compound  symmetry  method  result  experiment
AlHSe  P-6m2  r2SCAN+rVV10  density ρ 3.33 g/cm³; energy relative to competing phases 195 meV/atom; E_coh 3.32 eV atom⁻¹  -
AlRhTi  Pnma  r²SCAN  density ρ 6.69 g/cm³; E_coh 5.41 eV atom⁻¹; N(EF) 0.44 per eV per atom  -
Sn2GeBr5  P-3m1  r2SCAN+rVV10  density ρ 4.49 g/cm³; E_coh 2.98 eV atom⁻¹; N(EF) 0.003 per eV per atom  -
AcZnGe  P-6m2  r2SCAN+rVV10  density ρ 8.11 g/cm³; E_coh 3.93 eV atom⁻¹; N(EF) 0.456 per eV per atom  -
Mn9O10  P2  r2SCAN+U  density ρ 4.22 g/cm³; energy relative to competing phases 147 meV/atom  -
UGeO4  I41/amd  r²SCAN  density ρ 7.60 g/cm³; E_coh 6.19 eV atom⁻¹  -
BaLu2ZnO5  Pmmn  r²SCAN  density ρ 8.70 g/cm³; energy relative to competing phases 43 meV/atom; E_coh 6.04 eV atom⁻¹  -
AsCsSr  P4/nmm  r²SCAN  density ρ 3.94 g/cm³; energy relative to competing phases -73 meV/atom; E_coh 2.79 eV atom⁻¹  -
Ba2La2Mn4O11  Cmmm  r2SCAN+U  density ρ 6.40 g/cm³; energy relative to competing phases -26 meV/atom  -
CoScSiZr  Amm2  r²SCAN  density ρ 5.33 g/cm³; energy relative to competing phases 105 meV/atom; E_coh 5.36 eV atom⁻¹; N(EF) 0.44 per eV per atom  -
F6MgZr  P42/mcm  r²SCAN  density ρ 4.29 g/cm³; energy relative to competing phases 32 meV/atom; E_coh 5.52 eV atom⁻¹  -
CrMnO4Zn  C2/c  r²SCAN  density ρ 5.37 g/cm³; energy relative to competing phases 11 meV/atom; E_coh 4.92 eV atom⁻¹  CrMnO4Zn (I41/amd): density 5180 kg/m³, or 5.18 g/cm³
AgInLa2S2Se3  Cmc21  r2SCAN+rVV10  density ρ 6.19 g/cm³; energy relative to competing phases 54 meV/atom; E_coh 4.72 eV atom⁻¹  -
Sr3Al2Ge3  P-62m  r²SCAN  density ρ 4.00 g/cm³; energy relative to competing phases 46 meV/atom; E_coh 3.58 eV atom⁻¹; N(EF) 0.30 per eV per atom  -
BeC2GeV4  P-6m2  r²SCAN  density ρ 5.75 g/cm³; energy relative to competing phases 111 meV/atom; E_coh 5.60 eV atom⁻¹; N(EF) 0.72 per eV per atom  -
CoSiZr  Pnma  r²SCAN  density ρ 6.68 g/cm³; energy relative to competing phases -37 meV/atom; E_coh 5.84 eV atom⁻¹; N(EF) 0.45 per eV per atom  -
O3Sb2  P3  GGA-PBE  density ρ 3.04 g/cm³; energy relative to competing phases 27 meV/atom; E_coh 4.21 eV atom⁻¹  O3Sb2 (orthorhombic (valentinite), Pccn): density 5.67 g/cm³ (298 K); O3Sb2 (phase not stated): cohesive energy 4.14 eV per atom (heats of formation)
Br5IrS  P-1  LDA  density ρ 5.75 g/cm³  -
MgNiBi  Pnma  r²SCAN  density ρ 8.14 g/cm³; energy relative to competing phases 111 meV/atom; E_coh 2.98 eV atom⁻¹; N(EF) 0.48 per eV per atom  -
Mn3Fe8SiS16  P-4m2  r²SCAN  density ρ 3.77 g/cm³; energy relative to competing phases 69 meV/atom; E_coh 4.16 eV atom⁻¹; N(EF) 0.42 per eV per atom  -
BiMn3N  P-4m2  r²SCAN  density ρ 8.22 g/cm³; energy relative to competing phases 87 meV/atom; E_coh 3.58 eV atom⁻¹; N(EF) 0.14 per eV per atom  -
MnS2  P-3m1  r2SCAN+rVV10  density ρ 3.60 g/cm³; energy relative to competing phases -58 meV/atom; E_coh 4.00 eV atom⁻¹  MnS2 (cubic, Pa-3): density 3.463 g/cm³
Al2CeRu3  P-3m1  r²SCAN  density ρ 8.90 g/cm³; energy relative to competing phases 53 meV/atom; E_coh 5.56 eV atom⁻¹; N(EF) 0.53 per eV per atom  -
C4FeY2  Ibam  r²SCAN  density ρ 5.19 g/cm³; energy relative to competing phases 6 meV/atom; E_coh 6.54 eV atom⁻¹; N(EF) 0.07 per eV per atom  -
AsKO3  R-3  r²SCAN  density ρ 2.80 g/cm³; E_coh 4.10 eV atom⁻¹  -
CuInI4  I-4  GGA-PBE  density ρ 4.25 g/cm³; energy relative to competing phases -31 meV/atom; E_coh 2.27 eV atom⁻¹  -
Cl11Sc9  Amm2  r²SCAN  density ρ 2.43 g/cm³; energy relative to competing phases 33 meV/atom; E_coh 4.35 eV atom⁻¹; N(EF) 0.26 per eV per atom  -
PtSnY  P-6m2  r²SCAN  density ρ 10.06 g/cm³; energy relative to competing phases 96 meV/atom; E_coh 5.44 eV atom⁻¹; N(EF) 0.43 per eV per atom  -
K2RuS2  Immm  r²SCAN  density ρ 3.25 g/cm³; E_coh 3.61 eV atom⁻¹  -
AsCoFe  Pnma  GGA-PBE  density ρ 8.50 g/cm³; E_coh 4.43 eV atom⁻¹; N(EF) 0.39 per eV per atom  -
CeAu2Sn  Fm-3m  r²SCAN  density ρ 11.89 g/cm³; energy relative to competing phases 12 meV/atom; E_coh 4.22 eV atom⁻¹; N(EF) 0.52 per eV per atom  -
I11K2Mo2Tl3  C2/m  r2SCAN+U  density ρ 4.56 g/cm³; energy relative to competing phases 61 meV/atom  -